Relaxed structures from a DFT study of Cd on Ga's site next to Zn on Ga's site in GaN (P63mc)

They can include metastable forms and reference structures, such as a clean host or a free molecule. Learned potentials proposed many of the starting structures, and made any amorphous part.

A periodic cell (CdGa76N78Zn, charge -2), relaxed in HSE06:
156
Lattice="11.1438 -2.7574 5.1846 -1.592 -8.2721 10.3692 6.3679 -5.5148 -10.3692" pbc="T T T"
N 7.961 -6.432 -8.415
Ga 6.37 -7.354 -7.781
N 6.373 -7.357 -5.83
N 9.555 -7.356 -5.827
N 12.73 -7.327 -5.777
N 4.784 -4.589 -5.818
Ga 6.368 -9.191 -5.182
Ga 9.546 -9.193 -5.174
Ga 4.78 -6.434 -5.199
Ga 7.964 -6.439 -5.195
Ga 11.139 -6.428 -5.176
N 4.776 -6.447 -3.257
N 7.962 -6.449 -3.256
N 3.172 -3.669 -3.251
N 6.368 -9.189 -3.23
N 9.545 -9.194 -3.222
N 12.724 -9.188 -3.225
N 15.931 -9.183 -3.21
N 11.136 -6.428 -3.224
N 6.372 -3.678 -3.22
Ga 4.777 -10.107 -2.591
Ga 7.956 -10.107 -2.586
Ga 11.145 -10.113 -2.594
Ga 14.323 -10.109 -2.615
Ga 9.549 -7.354 -2.584
Ga 12.73 -7.357 -2.597
Ga 15.923 -7.352 -2.585
Ga 6.368 -7.346 -2.596
Ga 4.756 -4.607 -2.602
Ga 7.988 -4.609 -2.599
N 4.591 -4.699 -0.716
N 8.16 -4.708 -0.718
N 6.364 -12.866 -0.637
N 4.775 -10.112 -0.636
N 7.952 -10.1 -0.634
N 11.153 -10.119 -0.637
N 14.335 -10.101 -0.649
N 3.16 -7.388 -0.638
N 6.361 -7.351 -0.649
N 9.583 -7.393 -0.645
N 12.743 -7.356 -0.642
N 11.2 -4.599 -0.646
N 3.186 -1.838 -0.636
Ga 4.77 -11.952 -0.003
Ga 11.147 -11.954 -0.003
Ga 7.946 -11.934 0.003
Ga 14.338 -11.932 -0.001
Ga 6.362 -9.177 0.002
Ga 9.563 -9.205 0.003
Ga 12.741 -9.192 -0.006
Ga 7.988 -6.454 0.007
Ga 4.753 -6.444 -0.005
Ga 11.146 -6.434 -0.005
Ga 14.326 -6.431 -0.008
Ga 3.158 -3.692 -0.005
Cd 6.387 -3.688 0.037
Ga 9.588 -3.69 0.008
Ga 1.594 -0.923 -0.004
N 7.963 -6.513 1.925
N 9.625 -3.642 1.928
N 9.543 -14.684 1.956
N 11.148 -11.952 1.955
N 4.774 -11.949 1.953
N 7.952 -11.941 1.956
N 14.33 -11.945 1.955
N 3.182 -9.195 1.956
N 6.355 -9.198 1.954
N 9.565 -9.209 1.955
N 12.741 -9.191 1.952
N 1.588 -6.436 1.953
N 4.765 -6.436 1.955
N 11.143 -6.435 1.951
N 3.156 -3.68 1.955
N 6.308 -3.645 2.182
Ga 6.366 -12.867 2.59
Ga 9.548 -12.862 2.588
Ga 12.74 -12.876 2.591
Ga 4.776 -10.112 2.592
Ga 7.958 -10.099 2.583
Ga 11.151 -10.115 2.591
Ga 14.332 -10.108 2.596
Ga 3.187 -7.351 2.589
Ga 9.538 -7.351 2.583
Ga 6.377 -7.336 2.58
Ga 12.73 -7.347 2.592
Ga 1.581 -4.594 2.59
Ga 4.767 -4.589 2.624
Zn 7.974 -4.604 2.621
Ga 11.138 -4.586 2.586
Ga 3.193 -1.844 2.582
Ga 6.359 -1.838 2.625
N 6.369 -12.867 4.543
N 9.55 -12.863 4.542
N 12.731 -12.876 4.548
N 1.607 -10.109 4.539
N 4.781 -10.111 4.545
N 7.961 -10.106 4.534
N 11.14 -10.116 4.546
N 3.18 -7.354 4.545
N 9.537 -7.359 4.546
N 12.689 -7.355 4.544
N 6.36 -7.35 4.544
N 1.585 -4.595 4.548
N 14.327 -15.623 4.551
N 4.747 -4.61 4.592
N 11.146 -4.593 4.55
N 7.972 -4.603 4.663
Ga 12.736 -14.712 5.194
Ga 11.143 -11.952 5.181
Ga 14.32 -11.963 5.185
Ga 4.781 -11.946 5.199
Ga 7.963 -11.94 5.173
Ga 3.188 -9.19 5.178
Ga 6.374 -9.181 5.172
Ga 9.551 -9.189 5.18
Ga 12.732 -9.191 5.178
Ga 1.593 -6.432 5.186
Ga 4.774 -6.439 5.196
Ga 7.953 -6.425 5.192
Ga 11.118 -6.431 5.179
Ga 6.373 -3.684 5.156
Ga 9.544 -3.681 5.192
N 7.977 -11.939 7.113
N 11.148 -11.949 7.133
N 3.179 -9.184 7.12
N 6.383 -9.186 7.115
N 9.557 -9.193 7.137
N 1.591 -6.429 7.14
N 11.13 -6.434 7.139
N 12.739 -14.706 7.15
N 4.775 -6.444 7.152
N 7.957 -6.447 7.158
Ga 9.553 -12.864 7.782
Ga 12.735 -12.868 7.776
Ga 1.603 -10.113 7.779
Ga 4.782 -10.087 7.77
Ga 7.959 -10.111 7.774
Ga 11.144 -10.112 7.777
Ga -0.003 -7.354 7.775
Ga 3.18 -7.355 7.785
Ga 6.37 -7.36 7.79
Ga 9.546 -7.356 7.782
N 7.965 -10.105 9.722
N 11.148 -10.109 9.732
N 4.779 -9.898 9.656
N 9.557 -7.352 9.737
N 3.161 -7.315 9.735
N 6.391 -7.321 9.739
Ga 11.165 -11.949 10.377
Ga 3.187 -9.166 10.368
Ga 6.373 -9.17 10.37
Ga 9.548 -9.194 10.374
N 11.166 -11.947 12.329
N 6.369 -9.188 12.329
N 9.558 -9.178 12.327
Ga 7.957 -10.129 12.953

A periodic cell (CdGa76N78Zn, charge -1, net moment 1 μB), relaxed in HSE06:
156
Lattice="11.1438 -2.7574 5.1846 -1.592 -8.2721 10.3692 6.3679 -5.5148 -10.3692" pbc="T T T"
N 7.96 -6.459 -8.452
Ga 6.368 -7.357 -7.784
N 4.732 -4.635 -5.853
N 6.348 -7.386 -5.829
N 9.556 -7.364 -5.824
N 12.755 -7.382 -5.821
Ga 6.357 -9.209 -5.185
Ga 7.943 -6.495 -5.176
Ga 11.165 -6.459 -5.186
Ga 4.773 -6.431 -5.189
N 6.368 -9.193 -3.231
N 9.551 -9.189 -3.23
N 12.741 -9.194 -3.231
N 15.924 -9.195 -3.241
N 4.775 -6.435 -3.231
N 7.958 -6.438 -3.227
N 11.147 -6.438 -3.227
N 3.185 -3.68 -3.233
N 6.368 -3.677 -3.143
Ga 4.775 -10.109 -2.596
Ga 7.961 -10.109 -2.594
Ga 11.147 -10.106 -2.596
Ga 14.334 -10.11 -2.592
Ga 6.365 -7.351 -2.593
Ga 12.741 -7.354 -2.592
Ga 15.922 -7.352 -2.592
Ga 9.552 -7.346 -2.591
Ga 4.786 -4.591 -2.587
Ga 7.936 -4.599 -2.54
N 6.374 -12.863 -0.637
N 4.781 -10.105 -0.65
N 7.964 -10.106 -0.642
N 11.148 -10.106 -0.646
N 14.324 -10.122 -0.639
N 3.184 -7.351 -0.64
N 12.734 -7.356 -0.638
N 6.366 -7.35 -0.642
N 9.552 -7.349 -0.638
N 4.767 -4.6 -0.623
N 7.948 -4.613 -0.581
N 11.163 -4.606 -0.599
N 3.191 -1.845 -0.65
Ga 14.325 -11.953 -0.002
Ga 4.773 -11.941 -0.013
Ga 7.965 -11.942 0.001
Ga 11.147 -11.944 -0.01
Ga 3.194 -9.188 0.001
Ga 6.366 -9.186 -0.011
Ga 9.56 -9.186 -0.01
Ga 12.741 -9.192 -0.002
Ga 4.774 -6.433 0.004
Ga 7.957 -6.444 0.019
Ga 11.148 -6.441 0.011
Ga 14.34 -6.438 -0.005
Ga 3.184 -3.68 0.003
Ga 6.36 -3.677 0.006
Ga 9.551 -3.68 -0.009
Ga 1.6 -0.926 -0.025
N 9.548 -14.721 1.937
N 4.765 -11.937 1.93
N 11.153 -11.942 1.936
N 3.18 -9.187 1.948
N 6.357 -9.177 1.924
N 9.567 -9.183 1.933
N 7.962 -11.943 1.961
N 14.328 -11.949 1.951
N 12.738 -9.192 1.954
N 1.585 -6.437 1.954
N 4.77 -6.433 1.957
N 7.961 -6.443 1.969
N 11.148 -6.438 1.961
N 3.179 -3.681 1.957
N 6.364 -3.679 1.963
N 9.554 -3.677 1.955
Ga 6.35 -12.884 2.521
Ga 9.57 -12.882 2.573
Ga 12.735 -12.863 2.596
Ga 4.779 -10.1 2.604
Ga 7.955 -10.073 2.573
Ga 11.142 -10.111 2.59
Ga 14.33 -10.109 2.59
Ga 3.18 -7.354 2.595
Ga 6.362 -7.352 2.602
Ga 9.556 -7.355 2.601
Ga 12.742 -7.354 2.592
Ga 1.589 -4.6 2.592
Ga 4.773 -4.596 2.595
Ga 7.962 -4.597 2.588
Ga 11.146 -4.595 2.583
Ga 3.182 -1.84 2.587
Ga 6.364 -1.842 2.597
N 6.208 -13.024 4.429
N 14.333 -15.624 4.54
N 9.692 -12.971 4.475
N 12.762 -12.867 4.545
N 1.599 -10.109 4.547
N 11.139 -10.112 4.546
N 4.782 -10.024 4.521
N 7.948 -9.891 4.468
N 12.739 -7.354 4.548
N 3.17 -7.334 4.548
N 6.355 -7.291 4.55
N 1.587 -4.597 4.547
N 4.772 -4.584 4.549
N 7.972 -4.591 4.543
N 11.151 -4.588 4.535
N 9.574 -7.318 4.55
Ga 12.739 -14.707 5.178
Ga 11.159 -11.961 5.181
Zn 4.743 -11.898 5.222
Cd 7.957 -11.904 5.218
Ga 3.198 -9.184 5.178
Ga 9.551 -9.158 5.18
Ga 12.732 -9.194 5.183
Ga 6.351 -9.139 5.177
Ga 1.584 -6.434 5.184
Ga 4.762 -6.418 5.185
Ga 7.966 -6.425 5.181
Ga 11.156 -6.42 5.184
Ga 3.182 -3.681 5.185
Ga 6.378 -3.689 5.184
Ga 9.559 -3.673 5.177
N 12.734 -14.704 7.131
N 11.14 -11.954 7.141
N 3.189 -9.187 7.139
N 6.368 -9.181 7.143
N 9.546 -9.193 7.142
N 1.591 -6.431 7.139
N 4.772 -6.428 7.141
N 7.962 -6.432 7.139
N 11.144 -6.438 7.138
N 7.95 -11.955 7.37
Ga 9.555 -12.876 7.814
Ga 12.738 -12.868 7.776
Ga 1.604 -10.115 7.768
Ga 4.784 -10.119 7.782
Ga 7.949 -10.101 7.816
Ga 11.135 -10.116 7.774
Ga 0.004 -7.351 7.78
Ga 3.184 -7.354 7.775
Ga 6.367 -7.351 7.774
Ga 9.55 -7.357 7.774
N 4.78 -10.104 9.746
N 11.139 -10.113 9.733
N 3.184 -7.351 9.731
N 6.366 -7.352 9.729
N 9.546 -7.363 9.731
N 7.955 -10.094 9.773
Ga 11.156 -11.952 10.379
Ga 3.186 -9.196 10.361
Ga 6.361 -9.185 10.385
Ga 9.551 -9.195 10.38
N 11.152 -11.946 12.331
N 6.363 -9.187 12.337
N 9.556 -9.191 12.332
Ga 7.958 -10.112 12.957

A periodic cell (CdGa76N78Zn, net moment 2 μB), relaxed in HSE06:
156
Lattice="11.1438 -2.7574 5.1846 -1.592 -8.2721 10.3692 6.3679 -5.5148 -10.3692" pbc="T T T"
N 7.965 -6.447 -8.411
Ga 6.368 -7.357 -7.773
N 12.692 -7.397 -5.856
N 6.37 -7.351 -5.823
N 9.553 -7.356 -5.823
N 4.778 -4.607 -5.79
Ga 6.375 -9.19 -5.19
Ga 4.776 -6.449 -5.172
Ga 7.965 -6.447 -5.176
Ga 11.155 -6.436 -5.187
N 6.38 -9.182 -3.243
N 9.553 -9.193 -3.231
N 12.735 -9.194 -3.233
N 15.917 -9.205 -3.23
N 4.778 -6.436 -3.225
N 7.965 -6.433 -3.229
N 11.144 -6.436 -3.234
N 3.185 -3.68 -3.231
N 6.371 -3.677 -3.23
Ga 4.769 -10.066 -2.612
Ga 7.96 -10.108 -2.593
Ga 11.145 -10.11 -2.595
Ga 14.316 -10.119 -2.593
Ga 9.558 -7.354 -2.594
Ga 12.738 -7.351 -2.588
Ga 15.854 -7.387 -2.557
Ga 6.373 -7.347 -2.588
Ga 4.778 -4.596 -2.594
Ga 7.965 -4.595 -2.597
N 6.504 -12.972 -0.675
N 4.764 -9.886 -0.692
N 7.956 -10.11 -0.636
N 11.144 -10.109 -0.642
N 14.327 -10.106 -0.643
N 9.556 -7.352 -0.64
N 12.73 -7.357 -0.628
N 3.172 -7.285 -0.639
N 6.39 -7.312 -0.639
N 4.789 -4.589 -0.643
N 7.968 -4.586 -0.649
N 11.15 -4.6 -0.646
N 3.205 -1.867 -0.641
Ga 7.992 -11.951 0.003
Cd 4.754 -11.899 -0.04
Ga 11.157 -11.945 -0.001
Ga 14.326 -11.943 -0.01
Ga 9.554 -9.19 -0.002
Ga 12.733 -9.191 0.003
Ga 6.381 -9.144 -0.005
Ga 4.782 -6.421 -0.004
Ga 7.975 -6.417 -0.002
Ga 11.145 -6.436 0.001
Ga 14.318 -6.431 -0.001
Ga 3.194 -3.692 -0.001
Ga 6.376 -3.673 -0.006
Ga 1.613 -0.967 0.003
N 9.55 -14.705 1.946
N 11.142 -11.943 1.945
N 14.319 -11.931 1.93
N 6.372 -3.682 1.943
N 9.551 -3.699 1.925
N 7.965 -11.951 1.957
N 3.18 -9.177 1.956
N 6.37 -9.188 1.954
N 9.548 -9.193 1.952
N 12.73 -9.189 1.954
N 1.585 -6.428 1.956
N 4.778 -6.434 1.953
N 7.963 -6.438 1.951
N 11.141 -6.437 1.955
N 3.188 -3.683 1.953
N 4.777 -11.958 2.201
Ga 6.422 -12.905 2.626
Ga 9.568 -12.87 2.593
Ga 12.739 -12.855 2.603
Ga 7.961 -10.11 2.593
Ga 11.142 -10.11 2.595
Ga 14.321 -10.102 2.598
Ga 4.77 -10.047 2.618
Ga 9.551 -7.356 2.592
Ga 12.734 -7.353 2.591
Ga 3.179 -7.34 2.591
Ga 6.37 -7.346 2.591
Ga 1.593 -4.593 2.591
Ga 4.783 -4.596 2.592
Ga 7.958 -4.602 2.585
Ga 11.14 -4.601 2.588
Ga 3.197 -1.85 2.594
Ga 6.369 -1.841 2.588
N 14.173 -15.784 4.454
N 9.559 -12.867 4.546
N 12.741 -12.782 4.523
N 7.957 -10.114 4.547
N 11.132 -10.092 4.547
N 3.181 -7.353 4.546
N 6.359 -7.368 4.545
N 9.546 -7.357 4.546
N 12.732 -7.339 4.545
N 1.596 -4.594 4.544
N 4.771 -4.609 4.545
N 7.935 -4.638 4.54
N 11.145 -4.609 4.547
N 6.382 -12.874 4.57
N 1.594 -10.103 4.56
N 4.772 -10.108 4.566
Zn 12.69 -14.652 5.216
Ga 4.779 -11.954 5.19
Ga 7.978 -11.948 5.193
Ga 11.156 -11.937 5.18
Ga 14.297 -11.879 5.176
Ga 3.173 -9.185 5.195
Ga 6.372 -9.196 5.192
Ga 9.547 -9.191 5.186
Ga 12.721 -9.171 5.184
Ga 7.948 -6.459 5.185
Ga 1.593 -6.43 5.179
Ga 4.773 -6.439 5.183
Ga 11.14 -6.444 5.185
Ga 9.526 -3.753 5.189
Ga 3.19 -3.68 5.184
Ga 6.364 -3.681 5.18
N 7.966 -11.947 7.143
N 11.147 -11.944 7.14
N 3.184 -9.191 7.145
N 6.369 -9.195 7.142
N 9.55 -9.19 7.141
N 1.597 -6.431 7.133
N 4.776 -6.435 7.135
N 7.959 -6.441 7.138
N 11.142 -6.435 7.14
N 12.731 -14.703 7.22
Ga 9.562 -12.871 7.77
Ga 12.737 -12.872 7.783
Ga 1.593 -10.117 7.777
Ga 4.776 -10.112 7.777
Ga 7.964 -10.109 7.781
Ga 11.142 -10.111 7.779
Ga 0.014 -7.367 7.757
Ga 3.187 -7.351 7.777
Ga 6.365 -7.354 7.773
Ga 9.552 -7.355 7.779
N 4.782 -10.109 9.726
N 7.966 -10.105 9.735
N 11.142 -10.107 9.738
N 3.208 -7.355 9.728
N 9.556 -7.35 9.733
N 6.373 -7.349 9.72
Ga 7.968 -11.954 10.349
Ga 11.143 -11.951 10.364
Ga 3.189 -9.194 10.364
Ga 6.366 -9.183 10.358
Ga 9.554 -9.185 10.375
N 11.141 -11.961 12.317
N 6.357 -9.18 12.305
N 9.55 -9.184 12.348
Ga 7.933 -10.131 12.898

A periodic cell (CdGa76N78Zn, charge -1, net moment 1 μB), relaxed in HSE06:
156
Lattice="11.1438 -2.7574 5.1846 -1.592 -8.2721 10.3692 6.3679 -5.5148 -10.3692" pbc="T T T"
N 7.963 -6.438 -8.413
Ga 6.368 -7.347 -7.777
N 12.692 -7.393 -5.855
N 9.55 -7.356 -5.823
N 6.368 -7.349 -5.824
N 4.763 -4.614 -5.766
Ga 6.375 -9.186 -5.195
Ga 4.772 -6.444 -5.166
Ga 7.964 -6.441 -5.174
Ga 11.155 -6.438 -5.191
N 6.382 -9.184 -3.252
N 9.553 -9.193 -3.232
N 12.734 -9.193 -3.232
N 15.917 -9.196 -3.228
N 4.777 -6.443 -3.217
N 7.963 -6.438 -3.225
N 11.144 -6.438 -3.234
N 3.18 -3.679 -3.222
N 6.369 -3.677 -3.231
Ga 4.771 -10.073 -2.612
Ga 7.957 -10.111 -2.596
Ga 11.146 -10.11 -2.596
Ga 14.324 -10.108 -2.595
Ga 6.372 -7.355 -2.585
Ga 9.557 -7.354 -2.593
Ga 12.746 -7.348 -2.588
Ga 4.777 -4.598 -2.597
Ga 7.961 -4.596 -2.602
Ga 15.895 -7.356 -2.541
N 6.508 -12.972 -0.71
N 4.764 -9.891 -0.718
N 7.966 -4.589 -0.651
N 11.15 -4.603 -0.651
N 7.955 -10.112 -0.639
N 11.143 -10.109 -0.641
N 14.325 -10.107 -0.643
N 9.554 -7.354 -0.638
N 12.726 -7.358 -0.624
N 3.171 -7.291 -0.636
N 6.389 -7.318 -0.636
N 4.788 -4.592 -0.642
N 3.203 -1.868 -0.638
Ga 7.974 -11.961 -0.004
Cd 4.773 -11.905 0.033
Ga 11.154 -11.946 0
Ga 14.326 -11.943 -0.012
Ga 6.367 -9.159 -0.005
Ga 9.548 -9.195 -0.002
Ga 12.733 -9.191 0.003
Ga 4.781 -6.425 -0.005
Ga 7.972 -6.42 -0.002
Ga 11.144 -6.438 0.002
Ga 14.32 -6.434 0.005
Ga 3.194 -3.69 -0.002
Ga 6.375 -3.674 -0.009
Ga 1.613 -0.945 -0.002
N 9.55 -14.705 1.945
N 11.139 -11.945 1.946
N 14.316 -11.935 1.923
N 6.372 -3.68 1.942
N 9.551 -3.702 1.916
N 7.955 -11.955 1.955
N 3.184 -9.182 1.958
N 6.361 -9.193 1.956
N 9.545 -9.195 1.952
N 12.73 -9.191 1.956
N 1.587 -6.429 1.955
N 4.778 -6.433 1.953
N 7.959 -6.438 1.952
N 11.139 -6.439 1.956
N 3.189 -3.68 1.953
N 4.765 -11.955 2.184
Ga 6.37 -12.877 2.629
Ga 9.554 -12.868 2.59
Ga 12.739 -12.857 2.603
Ga 4.765 -10.101 2.63
Ga 7.95 -10.116 2.589
Ga 11.139 -10.112 2.594
Ga 14.322 -10.11 2.601
Ga 3.183 -7.351 2.588
Ga 6.366 -7.357 2.589
Ga 9.548 -7.357 2.591
Ga 12.733 -7.354 2.594
Ga 1.594 -4.592 2.587
Ga 4.782 -4.596 2.591
Ga 7.96 -4.6 2.584
Ga 11.141 -4.597 2.586
Ga 3.189 -1.839 2.591
Ga 6.369 -1.838 2.591
N 14.167 -15.781 4.428
N 9.558 -12.867 4.546
N 12.741 -12.782 4.52
N 7.955 -10.114 4.547
N 11.13 -10.092 4.546
N 3.182 -7.352 4.544
N 6.362 -7.363 4.545
N 9.546 -7.355 4.546
N 12.731 -7.342 4.548
N 1.596 -4.592 4.537
N 4.772 -4.608 4.544
N 7.94 -4.629 4.539
N 11.147 -4.607 4.544
N 6.386 -12.878 4.585
N 1.595 -10.105 4.56
N 4.771 -10.094 4.587
Zn 12.702 -14.656 5.221
Ga 4.775 -11.953 5.174
Ga 7.971 -11.952 5.193
Ga 11.158 -11.942 5.177
Ga 14.31 -11.897 5.176
Ga 3.176 -9.185 5.199
Ga 6.366 -9.196 5.194
Ga 9.544 -9.191 5.183
Ga 12.722 -9.176 5.184
Ga 7.949 -6.452 5.183
Ga 1.595 -6.429 5.173
Ga 4.772 -6.439 5.181
Ga 11.141 -6.438 5.183
Ga 3.189 -3.678 5.181
Ga 6.365 -3.674 5.179
Ga 9.535 -3.738 5.192
N 7.968 -11.946 7.145
N 11.148 -11.945 7.138
N 6.371 -9.192 7.146
N 9.551 -9.189 7.138
N 1.601 -6.428 7.12
N 4.776 -6.435 7.134
N 7.959 -6.436 7.137
N 11.143 -6.432 7.138
N 12.736 -14.707 7.225
N 3.178 -9.188 7.151
Ga 9.563 -12.873 7.767
Ga 12.743 -12.876 7.781
Ga 1.587 -10.114 7.781
Ga 4.774 -10.113 7.772
Ga 7.964 -10.109 7.779
Ga 11.144 -10.112 7.774
Ga 0.017 -7.367 7.756
Ga 6.366 -7.352 7.772
Ga 9.553 -7.352 7.774
Ga 3.183 -7.349 7.779
N 4.78 -10.109 9.724
N 7.965 -10.106 9.731
N 11.143 -10.108 9.73
N 3.21 -7.352 9.729
N 6.372 -7.349 9.718
N 9.556 -7.349 9.726
Ga 7.967 -11.956 10.343
Ga 11.145 -11.954 10.36
Ga 3.186 -9.193 10.362
Ga 6.365 -9.184 10.355
Ga 9.556 -9.185 10.369
N 11.139 -11.964 12.305
N 6.357 -9.18 12.298
N 9.553 -9.186 12.329
Ga 7.941 -10.127 12.889

A periodic cell (CdGa76N78Zn, charge -2), relaxed in HSE06:
156
Lattice="11.1438 -2.7574 5.1846 -1.592 -8.2721 10.3692 6.3679 -5.5148 -10.3692" pbc="T T T"
N 7.96 -6.458 -8.453
Ga 6.371 -7.349 -7.773
N 4.673 -4.636 -5.853
N 6.34 -7.395 -5.826
N 9.558 -7.367 -5.824
N 12.759 -7.387 -5.822
Ga 6.356 -9.202 -5.186
Ga 9.549 -9.187 -5.187
Ga 4.771 -6.421 -5.199
Ga 7.935 -6.44 -5.201
Ga 11.164 -6.446 -5.194
N 6.368 -9.195 -3.231
N 9.552 -9.189 -3.231
N 12.741 -9.195 -3.231
N 15.924 -9.194 -3.242
N 4.772 -6.435 -3.233
N 7.955 -6.438 -3.23
N 11.146 -6.436 -3.23
N 3.176 -3.678 -3.231
N 6.364 -3.679 -3.143
Ga 4.777 -10.108 -2.595
Ga 7.962 -10.108 -2.595
Ga 11.146 -10.106 -2.598
Ga 14.336 -10.108 -2.59
Ga 12.737 -7.351 -2.593
Ga 6.368 -7.346 -2.602
Ga 9.547 -7.341 -2.601
Ga 15.919 -7.349 -2.576
Ga 4.786 -4.588 -2.595
Ga 7.941 -4.594 -2.558
N 4.789 -10.107 -0.651
N 3.19 -1.842 -0.65
N 6.375 -12.862 -0.641
N 7.966 -10.107 -0.645
N 11.145 -10.108 -0.648
N 14.316 -10.129 -0.639
N 3.187 -7.35 -0.641
N 6.363 -7.351 -0.644
N 12.707 -7.357 -0.639
N 9.543 -7.349 -0.641
N 4.765 -4.599 -0.625
N 7.946 -4.613 -0.585
N 11.163 -4.605 -0.598
Ga 14.324 -11.954 -0.004
Ga 4.775 -11.943 -0.004
Ga 7.964 -11.944 0.01
Ga 11.146 -11.944 -0.01
Ga 3.206 -9.189 0.003
Ga 6.371 -9.187 -0.01
Ga 9.558 -9.185 -0.01
Ga 12.738 -9.191 -0.006
Ga 4.775 -6.432 0.003
Ga 7.953 -6.441 0.014
Ga 11.135 -6.44 0.009
Ga 14.319 -6.444 -0.009
Ga 3.186 -3.676 0.003
Ga 6.361 -3.676 -0.001
Ga 1.6 -0.919 -0.015
N 9.548 -14.719 1.936
N 4.761 -11.938 1.927
N 11.158 -11.94 1.932
N 14.33 -11.95 1.95
N 3.184 -9.186 1.949
N 6.361 -9.18 1.925
N 9.569 -9.182 1.932
N 7.965 -11.943 1.954
N 12.738 -9.191 1.953
N 1.59 -6.434 1.955
N 4.773 -6.434 1.957
N 7.96 -6.443 1.967
N 11.143 -6.436 1.962
N 3.181 -3.679 1.957
N 6.364 -3.678 1.96
N 9.553 -3.676 1.951
Ga 6.346 -12.884 2.588
Ga 9.569 -12.876 2.586
Ga 12.736 -12.862 2.599
Ga 4.783 -10.109 2.608
Ga 7.959 -10.084 2.582
Ga 11.143 -10.111 2.59
Ga 14.332 -10.108 2.587
Ga 3.183 -7.356 2.597
Ga 6.364 -7.358 2.604
Ga 9.554 -7.356 2.603
Ga 12.738 -7.352 2.593
Ga 1.59 -4.596 2.593
Ga 4.774 -4.595 2.595
Ga 7.961 -4.597 2.586
Ga 11.144 -4.593 2.583
Ga 3.178 -1.832 2.594
Ga 6.361 -1.839 2.599
N 6.229 -13.008 4.444
N 14.334 -15.625 4.537
N 9.741 -12.969 4.475
N 12.784 -12.865 4.545
N 1.593 -10.108 4.547
N 11.15 -10.108 4.546
N 4.78 -10.028 4.521
N 7.964 -9.887 4.471
N 12.74 -7.351 4.549
N 3.17 -7.337 4.549
N 1.587 -4.598 4.548
N 4.772 -4.589 4.549
N 7.973 -4.594 4.542
N 11.152 -4.585 4.534
N 6.357 -7.297 4.551
N 9.58 -7.315 4.552
Ga 12.739 -14.705 5.177
Zn 4.749 -11.952 5.189
Ga 11.172 -11.962 5.18
Cd 7.931 -11.947 5.194
Ga 3.202 -9.196 5.175
Ga 6.357 -9.16 5.171
Ga 9.554 -9.164 5.18
Ga 12.736 -9.192 5.184
Ga 1.586 -6.433 5.183
Ga 4.764 -6.423 5.183
Ga 7.967 -6.43 5.18
Ga 11.157 -6.415 5.186
Ga 6.379 -3.69 5.182
Ga 9.56 -3.672 5.18
N 12.729 -14.703 7.126
N 11.148 -11.951 7.143
N 3.187 -9.187 7.138
N 6.37 -9.183 7.142
N 9.552 -9.189 7.143
N 1.592 -6.431 7.137
N 4.772 -6.43 7.14
N 7.962 -6.432 7.138
N 11.145 -6.435 7.139
N 7.96 -11.95 7.378
Ga 9.556 -12.871 7.808
Ga 12.741 -12.869 7.776
Ga 1.602 -10.115 7.767
Ga 4.784 -10.126 7.772
Ga 7.954 -10.105 7.807
Ga 11.138 -10.115 7.774
Ga 0.005 -7.35 7.781
Ga 3.184 -7.356 7.773
Ga 6.368 -7.355 7.771
Ga 9.553 -7.355 7.775
N 4.778 -10.103 9.743
N 11.139 -10.112 9.734
N 3.184 -7.351 9.727
N 6.364 -7.354 9.727
N 9.544 -7.366 9.731
N 7.954 -10.091 9.772
Ga 7.957 -11.952 10.35
Ga 11.155 -11.951 10.377
Ga 3.186 -9.194 10.363
Ga 6.359 -9.185 10.383
Ga 9.549 -9.195 10.379
N 11.151 -11.944 12.33
N 6.362 -9.187 12.335
N 9.556 -9.191 12.331
Ga 7.957 -10.112 12.957
